First-principles data

hexagonal lanthana, nearest-neighbor N_O–Hf_La pair, charge +1, spin 1/2, on the O site with 6 La at a mean 2.73 Å, about C1 symmetry, nucleus: La with 6 O at 2.36 to 2.71 Å and 1 N at 2.75 Å, 2.75 Å from the atom with the most spin by DD-PBE0 on HSE06 geometries (remark: this charge is never the stable one) -> net spin on the atom (in its Voronoi cell) -0.002 electrons
cubic yttria in Ia3̄, cubic, point defect Bi_Y, charge -1, spin 1/2, on the Y site with 6 O at a mean 2.28 Å, about C3 symmetry, nucleus: Bi with 6 O at 2.37 to 2.61 Å, part of the defect and with the most spin by PBEsol on HSE06 geometries (remark: this charge is never the stable one) -> net spin on the atom (in its Voronoi cell) 0.410 electrons
monoclinic HfO2 in P21/c, Zr on Hf's site next to Zr on Hf's site, charge -1, spin 1/2, about C1 symmetry, nucleus: Hf with 7 O at 2.05 to 2.25 Å, 5.76 Å from the atom with the most spin by DD-PBE0 on HSE06 geometries -> net spin on the atom (in its Voronoi cell) 0.007 electrons
rutile stannic oxide, nearest-neighbor V_Sn–Nb_Sn pair, charge -2, spin 1/2, about C1 symmetry, nucleus: Sn with 6 O at 2.04 to 2.08 Å, 3.98 Å from the atom with the most spin by DD-PBE0 on HSE06 geometries -> net spin on the atom (in its Voronoi cell) 0.000 electrons
4H-SiC in P63mc, Ga on Si's site next to vanadium (V, which isn't a vacancy) on Si's site, 4H polytype, charge -1, spin 1/2, on the hexagonal site of Si and the quasi-cubic site of Si, about Cs symmetry, nucleus: V with 4 C at 1.92 to 1.98 Å, part of the defect and with the most spin by DD-PBE0 on HSE06 geometries -> net spin on the atom (in its Voronoi cell) 0.985 electrons
β-silicon nitride, point defect Tc_Si, charge -2, spin 1/2, about C1 symmetry, nucleus: Si with 4 N at 1.65 to 1.78 Å, 2.6 Å from the atom with the most spin by HSE06 -> net spin on the atom (in its Voronoi cell) -0.005 electrons, net s spin on the atom (in its PAW sphere) 0.001 electrons, net p spin on the atom (in its PAW sphere) -0.001 electrons, net d spin on the atom (in its PAW sphere) -0.002 electrons
diamond-cubic Ge in Fd-3m, Ru on Ge's site, at the measured lattice, charge -1, spin 1/2, about C3v symmetry, nucleus: Ge with 4 Ge at 2.44 to 2.45 Å, 8.08 Å from the atom with the most spin, mean of 3 alike by PBEsol on HSE06 geometries (remark: sensitive to the k-mesh) -> net spin on the atom (in its Voronoi cell) 0.008 electrons
baddeleyite (zirconium dioxide), nearest-neighbor Ti_Zr–Hf_Zr pair, charge -1, spin 1/2, about C1 symmetry, nucleus: Hf with 7 O at 2.07 to 2.26 Å, part of the defect, 3.43 Å from the atom with the most spin by PBEsol on HSE06 geometries -> net spin on the atom (in its Voronoi cell) 0.001 electrons
Si (silicon), nearest-neighbor In_Si–Au_Si pair, charge -1, spin 1/2, about Cs symmetry, nucleus: Si with 4 Si at 2.32 to 2.36 Å, 4.7 Å from the atom with the most spin, mean of 2 alike by PBEsol on HSE06 geometries -> net spin on the atom (in its Voronoi cell) 0.016 electrons
GaP (gallium(III) phosphide), nearest-neighbor V_Ga–Te_P pair, charge +1, spin 3/2, about C3v symmetry, nucleus: Ga with 3 P at 2.34 to 2.35 Å and 1 Te at 2.68 Å, 4.58 Å from the atom with the most spin, mean of 3 alike by r2SCAN on HSE06 geometries (remark: the ground state is unsure) -> net spin on the atom (in its Voronoi cell) 0.029 electrons
sinoite (disilicon dinitride oxide), point defect Cr_Si, charge -1, spin 3/2, about C1 symmetry, nucleus: Si with 1 O at 1.63 Å and 3 N at 1.68 to 1.73 Å, 3.08 Å from the atom with the most spin by r2SCAN on HSE06 geometries -> net spin on the atom (in its Voronoi cell) 0.008 electrons
zircon-type hafnium orthosilicate, nearest-neighbor Y_Hf–Si_Hf pair, charge 0, spin 1/2, about Cs symmetry, nucleus: Y with 8 O at 2.20 to 2.50 Å, part of the defect, 2.5 Å from the atom with the most spin by DD-PBE0 on HSE06 geometries (remark: a lower, rearranged state exists) -> net spin on the atom (in its Voronoi cell) -0.004 electrons